GFN1-xTB (tight binding) predicts that Pb₆STe₅ (space group C2/m) (-2% biaxial strain in the (010) plane) has a strain-induced change in total energy of 12.37 meV/atom and an average in-plane stress (tensile positive) of -3.480 GPa.
PET-OMat-S (machine-learned potential) gives ZrPd5Ga (space group P4/mmm) (+1% uniaxial strain along [001]) a strain-induced change in total energy of 0.617 meV/atom and a uniaxial stress (tension positive) of 1.199 GPa.
SevenNet-l3i5 (machine-learned potential) predicts that Ge₃Sn₂SeTe₄ (space group Imm2) (+3% biaxial strain in the (001) plane) has a strain-induced change in total energy of 13.05 meV/atom and an average in-plane stress (tensile positive) of 2.345 GPa.
CHGNet 0.3.0 (machine-learned potential) predicts that AlGa₃PAs₃ (space group P3m1) (+2% biaxial strain in the (10-10) plane, other dimensions held) has a strain-induced change in total energy of 6.324 meV/atom and an average in-plane stress (tensile positive) of 2.049 GPa.
DFT (r2SCAN) predicts that β-W (-0.5% uniaxial strain along [110]) has a strain-induced change in total energy of 0.431 meV/atom and a uniaxial stress (tension positive) of -1.679 GPa.
MACE-MPA-0+D3(BJ) (machine-learned potential) gives montroydite (HgO) (space group Pnma) (-2.4% uniaxial strain along [010]) a strain-induced change in total energy of 1.704 meV/atom and a uniaxial stress (tension positive) of -1.373 GPa.
CHGNet 0.3.0 (machine-learned potential) gives Al₂Ir (space group Fm-3m) (-1% uniaxial strain along [111]) a strain-induced change in total energy of 0.085 meV/atom and a uniaxial stress (tension positive) of -0.283 GPa.
GFN1-xTB (tight binding) predicts that Ga₄In₃SbAs₆ (space group Cm) (+2% biaxial strain in the (001) plane, other dimensions held) has a strain-induced change in total energy of 7.410 meV/atom and an average in-plane stress (tensile positive) of 2.301 GPa.
DFT (r2SCAN) predicts that Y₂SeO₆ (space group I-42m) (-3% biaxial strain in the (110) plane, other dimensions held) has a strain-induced change in total energy of 27.92 meV/atom and an average in-plane stress (tensile positive) of -11.31 GPa.
DFT (r2SCAN) gives V₂CaO₆ (space group C2/m) (-1.2% biaxial strain in the (001) plane) a strain-induced change in total energy of 1.464 meV/atom and an average in-plane stress (tensile positive) of -1.178 GPa.
DFT (r2SCAN) predicts that Ti₄SrBa₅O₁₄ (space group Amm2) (+1% uniaxial strain along [001], other dimensions held) has a strain-induced change in total energy of 0.650 meV/atom and a uniaxial stress (tension positive) of 1.909 GPa.
DFT (r2SCAN) predicts that ZnHg₄SeTe₄ (space group I-4m2) (+2% biaxial strain in the (001) plane, other dimensions held) has a strain-induced change in total energy of 7.087 meV/atom and an average in-plane stress (tensile positive) of 1.683 GPa.
hybrid DFT (HSE06) predicts that GaMn₆Ge (space group P4/mmm) (+1% biaxial strain in the (100) plane) (remark: doubtful) has a strain-induced change in total energy of 1.313 meV/atom and an average in-plane stress (tensile positive) of 1.229 GPa.
EAM (force field) predicts that Ni₄PtCo₄ (space group I4/mmm) (+1.2% uniaxial strain along [100]) has a strain-induced change in total energy of 0.872 meV/atom and a uniaxial stress (tension positive) of 2.010 GPa.
PET-OMat-S (machine-learned potential) predicts that Sn₂Co₂Cu (space group Pmma) (+1.6% biaxial strain in the (100) plane) has a strain-induced change in total energy of 5.895 meV/atom and an average in-plane stress (tensile positive) of 3.693 GPa.
PET-OMat-S (machine-learned potential) gives Cu₇CdO₈ (space group P3m1) (-1.5% biaxial strain in the (0001) plane) a strain-induced change in total energy of 2.572 meV/atom and an average in-plane stress (tensile positive) of -2.267 GPa.
DFT (PBEsol) predicts that Hg₃MgS₂Se₂ (space group R3m) (+1% biaxial strain in the (0001) plane) has a strain-induced change in total energy of 1.429 meV/atom and an average in-plane stress (tensile positive) of 0.891 GPa.
MACE-MPA-0 (machine-learned potential) predicts that Si₂N₂O (space group Cmc2₁) (+1.2% shear strain between [100] and [001]) has a strain-induced change in total energy of 0.335 meV/atom and a shearing stress of 0.737 GPa.
PET-MAD-S 1.6+D3(BJ) (machine-learned potential) gives N₂O (space group Pnma) (+3.38% shear strain between [001] and [100]) a strain-induced change in total energy of 0.027 meV/atom and a shearing stress of 0.053 GPa.
PET-OMat-S (machine-learned potential) predicts that UPt2Sn (space group P63/mmc) (+2.4% biaxial strain in the (0001) plane) (remark: doubtful: it relaxed to a cell whose proportions differ from the given one's by over 8%) has a strain-induced change in total energy of 7.902 meV/atom and an average in-plane stress (tensile positive) of 2.012 GPa.
DFT (PBEsol) gives rutile SnO2 (space group P42/mnm) (+2.25% shear strain between [110] and [001]) a strain-induced change in total energy of 1.598 meV/atom and a shearing stress of 2.047 GPa.
PET-MAD-S 1.6 (machine-learned potential) gives Gd2S3-type Y₂O₃ (+0.8% biaxial strain in the (001) plane) a strain-induced change in total energy of 1.460 meV/atom and an average in-plane stress (tensile positive) of 2.234 GPa.
PET-OMat-S+D3(BJ) (machine-learned potential) predicts that VMg₂O₃ (space group Immm) (+2% uniaxial strain along [010], other dimensions held) has a strain-induced change in total energy of 3.845 meV/atom and a uniaxial stress (tension positive) of 5.989 GPa.
PET-OMat-S (machine-learned potential) gives hexagonal Gd₂O₃ (space group P-3m1) (-1.6% biaxial strain in the (11-20) plane) a strain-induced change in total energy of 4.153 meV/atom and an average in-plane stress (tensile positive) of -2.826 GPa.
DFT (PBEsol) gives Ca₂Sr₂SiGe (space group Imma) (-1.5% biaxial strain in the (001) plane) a strain-induced change in total energy of 2.374 meV/atom and an average in-plane stress (tensile positive) of -0.812 GPa.
DFT (PBEsol) gives V₄Ag₃CuO₁₂ (space group Immm) (+3% biaxial strain in the (001) plane, other dimensions held) a strain-induced change in total energy of 28.02 meV/atom and an average in-plane stress (tensile positive) of 14.52 GPa.
MACE-MPA-0 (machine-learned potential) predicts that Al₄Ni₂PtIr (space group I4mm) (+3% uniaxial strain along [110], other dimensions held) has a strain-induced change in total energy of 7.923 meV/atom and a uniaxial stress (tension positive) of 5.993 GPa.
PET-MAD-S 1.6 (machine-learned potential) predicts that Cd₄Hg₂S₃Se₃ (space group P3m1) (+0.8% biaxial strain in the (0001) plane) has a strain-induced change in total energy of 0.932 meV/atom and an average in-plane stress (tensile positive) of 0.683 GPa.
PET-OMat-S (machine-learned potential) predicts that Tl₂PtF₆ (space group P-3m1) (-3% uniaxial strain along [1-100]) has a strain-induced change in total energy of 0.965 meV/atom and a uniaxial stress (tension positive) of -0.531 GPa.
PET-MAD-S 1.6 (machine-learned potential) predicts that AgSr₅ (space group P4/mmm) (-1% biaxial strain in the (100) plane) has a strain-induced change in total energy of 0.945 meV/atom and an average in-plane stress (tensile positive) of -0.348 GPa.
DFT (r2SCAN) predicts that B₇N₃P₃As (space group Imm2) (+2.4% uniaxial strain along [001]) has a strain-induced change in total energy of 6.766 meV/atom and a uniaxial stress (tension positive) of 9.988 GPa.
MACE-MPA-0+D3(BJ) (machine-learned potential) predicts that PtN2O2 (space group R-3m) (+2.4% uniaxial strain along [1-100]) (remark: doubtful: it relaxed to a cell whose proportions differ from the given one's by over 8%) has a strain-induced change in total energy of 4.261 meV/atom and a uniaxial stress (tension positive) of 3.904 GPa.